{"formula": "bare W(110) versus amorphous Si3N4 with 4.3 NH2 and 4.3 NH per nm²", "case": "initial uptake of methoxo(methyl)bis(methylcyclopentadienyl)hafnium after the inhibitor (dimethylamino)trimethylsilane (100 Pa; a layer with a one-molecule gap in each cell wherever it stays), precursor at 10 Pa", "xc": "transition-state theory on r²SCAN+rVV10 (no better than guessing on published processes)", "remark": "this method missed its lab check on sticking probabilities; first steps on ideal surfaces, not a film's selectivity; one patch of a glass that a learned potential made; the slab has a lower form; this approach missed its lab check on selectivity; uptake on W(110) is rough", "log10 of the uptake rate on W(110) over that on Si3N4 (150 °C)": 8.5, "log10 of the uptake rate on W(110) over that on Si3N4 (250 °C)": 8.6}